First-principles data

Formula; Symmetry; System; Theory; Remark; Result
V₂FeCo₃; C2; +4.5% biaxial strain in the (001) plane, other dimensions held; GGA-PBEsol; -; "N(E) within ~0.2 eV of EF 1.290 states/eV per atom; spin polarisation near the Fermi level -28.09 %; highest spin magnetic moment among all atomic sites 2.132 Bohr magnetons; direction-averaged in-plane stress σip (positive for tension) 19.22 GPa"
kesterite Cu₂ZnGeS₄; -; -1% uniaxial strain along [110]; r²SCAN; -; mean transverse normal strain 0.288 %
Co₃RuAg₆Cu₆; Pm; -; r²SCAN; doubtful; volume 13.9 Å3/atom
Y5CN4; I4/m; -; PET-OMAD-S (machine-learned potential); -; "VRH shear modulus G 104.8 GPa; Young's modulus E in the Hill approximation 255.6 GPa; second-order elastic constant C11 294.4 GPa; second-order elastic constant C12 77.64 GPa; second-order elastic constant C13 79.06 GPa; second-order elastic constant C33 306.1 GPa"
BaGa6; Cmcm; -; r²SCAN; -; "ρ 6.000 g/cm3; mean nearest-neighbour (NN) spacing 2.710 Å; unit-cell edge length a 4.429 Å; lattice constant b 11.55 Å; lattice parameter c 12.02 Å; average distance from the Ga site to its 4 nearest neighbors 2.628 Å"
AlHf2NbO8; I-4m2; -; LMBJ; -; electron effective mass m* 1.54 m₀
Sn₄SeS₃; Pm; -; HSE; -; "shortest Se–X distance (X in the first shell) 2.773 Å; first-shell Se bond distance (max.) 3.296 Å"
Sr₄CaZn; P4/mmm; -3.6% biaxial strain in the (001) plane, other dimensions held; r²SCAN; -; "mean nearest-neighbour (NN) spacing 3.601 Å; shortest Ca–X distance (X in the first shell) 3.886 Å; first-shell Ca bond distance (max.) 4.089 Å"
Ta₂Mn₃Al; P4/mmm; -2.4% biaxial strain in the (110) plane; optB86b-vdW; -; "N(E) within ~0.2 eV of EF 0.864 states/eV per atom; spin polarisation near the Fermi level -69.33 %; highest spin magnetic moment among all atomic sites 0.828 Bohr magnetons; strain energy Es 19.66 meV/atom; direction-averaged in-plane stress σip (positive for tension) -10.24 GPa"
SrTl₂As₂; R3̄m; -; GGA-PBEsol; -; volume 29.5 Å3/atom
FePt₃Ni₃; R3m; -; EAM (force field); -; lowest ω_opt(Γ) (< 0 if imaginary) 34.59 cm⁻¹
Cu₃Ag₃Sn₂Sb₂; Pm; -; r²SCAN+SOC; -; heat of formation 0.13 eV atom⁻¹